When the reaction Fe(CO)$_{4}$(PH$_{3}$)(g) + e⁻ → Fe(CO)$_{3}$(PH$_{3}$)⁻(g) + CO(g) is calculated with PBE0-D3(BJ)//ωB97X-D3(BJ) (remark: not checked against measurements), the thermodynamic threshold (T = 0 K) is -0.03 eV.

We ran PBEsol on magnesium-doped Hf$_{0.5}$Zr$_{0.5}$O$_{2}$ in the polar Pca2_1 phase, Mg on 3.12% of cation sites with compensating V_O on 1.56% of O sites ((111) layer strained biaxially by 0%, random alloy modelled by a single Zr$_{16}$Hf$_{15}$MgO$_{63}$ SQS, no domain walls, long axis as 1 and polarization direction as 3, fluorite taken as the nonpolar reference) (remark: not checked against measurements) and found that its C$_{11}$ is 357 GPa, its C$_{22}$ is 375 GPa, its C$_{33}$ is 373 GPa, its C$_{23}$ is 126 GPa, its C$_{13}$ is 112 GPa and its C$_{12}$ is 140 GPa.

We ran LDA on wurtzite AlN with Mg on 12.5% of the cation sites and Mo on 4.17% of the cation sites (stress-free, one quasi-random Al40Mg6Mo2N48 cell, uniform polarization reversal through the layered hexagonal structure) (remark: not checked against measurements) and found that its energy barrier for polarization reversal is 105.2 meV per formula unit, its reaction energy of polarization switching, E$_{final}$ − E$_{initial}$, without dopant rearrangement is 3.2 meV per formula unit and its P$_{s}$ along c (ΔP/2) is 126.7 μC/cm².

We ran LDA on monoclinic P21/c ZrO$_{2}$ co-doped with Lu (3.12%) and Ta (3.12%) on the cation sublattice (0 GPa, Zr$_{30}$LuTaO$_{64}$ quasirandom supercell, single configuration) (remark: not checked against measurements) and found that its shortest axis of the pseudocubic unit cell is 5.084 Å, its intermediate pseudocubic lattice parameter is 5.181 Å and its longest pseudocubic lattice constant is 5.238 Å.

When an ordered monolayer of the silanetriol C12H25F3O3Si (O-H* + R-Si(OH)3 → O-Si(OH)2R* + H2O, R = 12,12,12-trifluorododecyl) on α-cristobalite SiO$_{2}$(101) with 4.9 Q³ silanols per nm² is calculated with r2SCAN+rVV10 on rev-vdW-DF2 geometries (remark: this kind of calculation missed its lab check; the silanes aren't cross-linked), the most favorable packing density by energy per molecule (2.45 or 4.9) is 4.90 molecules/nm².

When an O atom (bonded to 2 In and 1 Ga; 3.08 Å from the defect) at an O vacancy holding one H (charge +1; as H on metal; the missing O was bonded to 4 In; nearest metals In at 2.0 Å, In at 2.4 Å, In at 2.5 Å, In at 2.6 Å and In at 3.2 Å) in amorphous indium-gallium oxide (3:1 In:Ga) is calculated with LAK on r2SCAN geometries (remark: such values missed their lab check; a learned potential made the glass), the ¹⁷O NMR quadrupolar coupling parameter C_Q is 3.84 MHz.

When the gas-phase dissociation BuPO3H2⁺ (rearranged) → CH3CH2CH2CH2P(O)OH + OH⁺ (parent molecule: butylphosphonic acid) is calculated with ωB97M-V//ωB97X-D3(BJ) (remark: not checked against measurements), the dissociation energy D_0 is 9.56 eV.

We ran r2SCAN on indium phosphide (InP) in F-43m (under (111)[1-10] shear, all other stress components relaxed) and found that its minimum phonon frequency over q-points commensurate with a small supercell at a shear strain of 28% (excluding acoustic modes at Γ, imaginary given as negative) is 1.22 THz.

When the gas-phase dissociative ionization e⁻ + CrCp → Cr⁺ + Cp + 2 e⁻ is calculated with CCSD(T)//ωB97X-D3(BJ) (remark: not checked against measurements), the thermodynamic threshold (T = 0 K) is 9.41 eV.

We ran PBEsol on grain boundary diffusion of Fe along the Σ5 (210)[001] symmetric tilt grain boundary in fcc Cu (remark: the same calculation in r2SCAN missed its lab check; may depend on the cell's width) and found that its activation energy for migration of the Fe–vacancy pair on Cu sites along [001] is 0.42 eV, its activation energy for migration of the Fe–vacancy pair on Cu sites along [1-20] is 0.43 eV and its migration activation energy E$_{m}$ of interstitial(cy) Fe parallel to [1-20] is 1.00 eV.

When tetrakis(dimethylamido)hafnium adsorbed on a full inhibitor layer of 1,2,4-triazole (bound by triazole → C2H3N3*; 2.7 per nm²), less one molecule per cell, on clean W(110) surface (in-plane cell area 1.48 nm²) is calculated with optB88-vdW//r2SCAN+rVV10 (remark: not checked against measurements), the energy change on adsorption of the intact molecule (negative if bound) is -1.81 eV.

We ran ωB97M-V//r2SCAN+rVV10 on W(CO)$_{6}$ on clean anatase TiO$_{2}$(101) (coverage 0.86 × 10¹⁴ cm⁻², molecular state) (remark: not checked against measurements) and found that its ΔE$_{ads}$ (negative means binding) is -0.93 eV.

We ran r2SCAN+rVV10//rev-vdW-DF2 on CH$_{2}$CHCHC* on the Si-terminated hexagonal MoSi$_{2}$(10-11) surface (remark: the same calculation in rev-vdW-DF2 missed its lab check) and found that its formation energy with CH$_{4}$(g) and H$_{2}$(g) as reference states is 4.46 eV.

We ran HSE06 on r2SCAN+rVV10 geometries on O in place of N at the 180° domain wall on (21-30) in wurtzite AlN (an IDB* with a kink every 2½ cells, whose step moves those kinks, at +4% biaxial strain across the polar axis, charge +1, one defect per 83 Å² of wall) (remark: not checked against measurements; uncorrected for its images' field, which can attract the wall) and found that its ΔE‡ of the domain-wall step through the defect, easier direction is 0.518 eV, its barrier to the wall stepping through the defect in the less favorable direction is 0.518 eV, its E$_{a}$ for domain-wall motion past the defect (overall, easy direction) is 0.758 eV and its overall migration barrier of the domain wall past the defect in the harder direction is 0.801 eV.

When the gas-phase protolysis Rh(acac)(cod) + CH3OH → Rh(CH3O)(cod) + Hacac (Hacac: acetylacetone (enol), acac: acetylacetonate, cod: 1,5-cyclooctadiene) is calculated with collision-limit rate theory on PW6B95-D3(BJ)//ωB97X-D3(BJ) (remark: the same calculation in ωB97M-V missed its lab check on rates; no saddle was found, and the real rate may be far lower), the log10 of an upper limit on the rate constant (cm³ molecule⁻¹ s⁻¹) at 100 °C in the high-pressure limit is -26.1, the log10 of an upper limit on the rate constant (cm³ molecule⁻¹ s⁻¹) at 200 °C in the high-pressure limit is -22.3, the log10 of an upper limit on the rate constant (cm³ molecule⁻¹ s⁻¹) at 300 °C in the high-pressure limit is -19.7 and the log10 of an upper limit on the rate constant (cm³ molecule⁻¹ s⁻¹) at 400 °C in the high-pressure limit is -17.9.

When the Σ37 (610)[001] symmetric tilt grain boundary in CsCl-type RhAl is calculated with RPBE (remark: not checked against measurements), the W$_{sep}$ (work of separation) is 3.23 J m-2.

When the gas-phase reaction BH2Br → BH2 + Br is calculated with a collision-limit estimate on PBE0-D3(BJ) (remark: not checked against measurements), the upper bound on log10(k∞/s⁻¹) at 200 °C is -32.3, the upper bound on log10(k∞/s⁻¹) at 300 °C is -23.8 and the upper bound on log10(k∞/s⁻¹) at 400 °C is -17.8.

When the recoil ejection of H from the surface of Si(100)-(2×1), with one OH and one H on each dimer, and every OH on the same side of the row (PKA: outermost H with 1 H–O bond to the surface, E$_{PKA}$ = 5.482 eV, direction: outward normal, cell: 1.18 nm², temperature: 0 K, one trajectory) is calculated with r2SCAN molecular dynamics, the restoring force on H at 1.75 fs is 5.24 eV/Å, the restoring force on H at 4.09 fs is 3.57 eV/Å, the restoring force on H at 8.78 fs is 0.72 eV/Å, the restoring force on H at 16.12 fs is 0.04 eV/Å and the restoring force on H at 24.48 fs is 0.03 eV/Å.

When an isolated pair of neutral K and Hf atoms (lowest electronic state found) is calculated with scalar-relativistic r2SCAN, the gap from the lowest to the next electron configuration found with the atoms 0.4 Å apart is 0.09 eV, the gap from the lowest to the next electron configuration found with the atoms 0.45 Å apart is 0.19 eV, the gap from the lowest to the next electron configuration found with the atoms 0.5 Å apart is 0.08 eV, the gap from the lowest to the next electron configuration found with the atoms 0.6 Å apart is 0.37 eV, the gap from the lowest to the next electron configuration found with the atoms 0.7 Å apart is 0.53 eV and the gap from the lowest to the next electron configuration found with the atoms 0.8 Å apart is 0.01 eV.

We ran r2SCAN+rVV10 on calcium- and zirconium-codoped wurtzite GaN, with 8.33% and 8.33% of cation sites occupied, respectively ((0001) film, equibiaxial strain -2%, one SQS realization, cell contents Ga$_{40}$Ca$_{4}$Zr$_{4}$N$_{48}$) (remark: not checked against measurements) and found that its static dielectric constant perpendicular to c at fixed strain is 10.17 and its ε$_{∥}$(0) for E ∥ c at fixed strain is 12.17.

We ran HSE06 on Fe on W's site beside an adatom of H in free-standing monolayer 2H-WSe2 (remark: the same atoms are lower as another defect; a hybrid suits the metal reservoir poorly; not checked against measurements) and found that its formation energy when neutral (from bcc Fe, H2 gas and bcc W) is 3.25 eV.

When the reaction Hf(NO3)4 → HfN4O12* (with its ring open) at a full inhibitor layer of acetic acid (bound by AcOH → C2H3O2* + ½ H2; 7.6 per nm²) on bare Ru(0001) (1.57 nm² cell) is calculated with rev-vdW-DF2//r2SCAN+rVV10 (remark: not checked against measurements; an inhibitor lifts off the surface, over an unknown barrier; includes a rearrangement of the surface; the inhibitors move aside, over an unknown barrier), the transition-state energy referenced to the reactants at infinite separation is -0.19 eV.

We ran r2SCAN + Kubo-Greenwood on PBEsol geometries on randomly placed Al atoms on Co sites in CoAl in Pm-3m (2.8 per 100 lattice sites, or 6% of the Co sites, atoms at rest, averaged over directions) (remark: not checked against measurements; the extrapolation to zero broadening is over 20% unsure) and found that its residual resistivity ρ$_{0}$ is 41.9 micro-ohm cm and its residual resistivity per unit defect concentration is 15 μΩ cm per % of sites.

We ran PBEsol on rescaled r2SCAN geometries on an isolated [111] wire in vacuum, 0.47 nm in diameter, of molybdenum (Mo) in Im-3m (3 atoms in one repeat length) (remark: the relaxation wasn't fully converged; functionals differ widely on its moments) and found that its largest local magnetic moment on any atom is 0.00 μ_B.

When the reaction NH3(g) → 3/2 H2(g) + 1/2 N2(g) is calculated with r2SCAN+rVV10//rev-vdW-DF2 (remark: not checked against measurements), the electronic reaction energy ΔE$_{r}$ is 0.99 eV, the reaction free energy at 200 °C with each gas at 1 bar is 0.14 eV, the reaction free energy at 300 °C with each gas at 1 bar is 0.03 eV and the reaction free energy at 400 °C with each gas at 1 bar is -0.09 eV.

We ran r2SCAN+rVV10//rev-vdW-DF2 on adsorbed CCN on Al/Sc-terminated Al$_{3}$Sc(111) (remark: the same calculation in rev-vdW-DF2 missed its lab check) and found that its formation energy referenced to gas-phase CH$_{4}$, NH$_{3}$ and H$_{2}$ is 3.63 eV.

When B$_{C}$-H$_{i}$ in 4H-silicon carbide (4H polytype, charge -1, spin 1/2, on the quasi-cubic site of C, about Cs symmetry, nucleus: Si with 1 H at 1.70 Å, 3 C at 1.87 to 1.89 Å and 1 B at 1.99 Å, 1.7 Å from the atom with the most spin) is calculated with DD-PBE0 on HSE06 geometries (remark: this charge is never the stable one), the net spin within the atom's Voronoi cell is 0.052 electrons.

When a Zr$_{Al}$ center in sapphire (alumina) (charge 0, spin 1/2, about C1 symmetry, nucleus: Al with 6 O at 1.80 to 2.00 Å, 3.25 Å from the atom with the most spin) is calculated with DD-PBE0 on HSE06 geometries, the quadrupole coupling constant C$_{Q}$(²⁷Al) is -4.54 MHz and the net spin within the atom's Voronoi cell is 0.006 electrons.

We ran rev-vdW-DF2 on a 5-atom Cu cluster on bare Si0.5Ge0.5(100), with buckled dimers (p(2×2)) (no reaction with the surface) (remark: the same calculation in r2SCAN+rVV10 missed its lab check; an atom lies within the surface; rests on an intact structure that is metastable against reacting with the surface) and found that its energy of the heaped or upright form less the flat-lying form is -0.04 eV.

We ran optB88-vdW//rev-vdW-DF2 on Zr(CH3)2Cp adsorbed on Si-terminated ZrSi2(021) (axes c < a < b) (remark: the same calculation in rev-vdW-DF2 missed its lab check) and found that its formation energy referenced to solid Zr and gas-phase CH$_{4}$ and H$_{2}$ is 4.22 eV.

We ran LDA on anatase TiO$_{2}$ with 1 Ti replaced by Be plus 1 Be interstitial per 8 f.u. (stress-free P1 structure, lowest-energy arrangement identified, parent anatase axes, a ≤ b) (remark: not checked against measurements; includes local shifts around the defects) and found that its average polar shift of Ti in the a direction is 0.013 Å, its average polar displacement of Ti along b is 0.018 Å and its c component of the average Ti polar displacement is 0.029 Å.

We ran r2SCAN on interstitial O$_{2}$ in a-InGaZnO with In:Ga:Zn = 10:1:1 (charge 0, as a triplet O2 molecule, with O bonded to Zn at 2.32 Å, and O bonded to no metal) (remark: a learned potential made the glass) and found that its interatomic distance in the O–O bond is 1.216 Å, its harmonic wavenumber of the highest localised defect vibration (host immobilised) is 1487 cm-1 and its ⟨q$_{Bader}$⟩ of those O atoms is -0.08 e.